Computed values

When InGa2P2As (Imm2) is calculated with PBEsol, the bulk modulus is 73 GPa.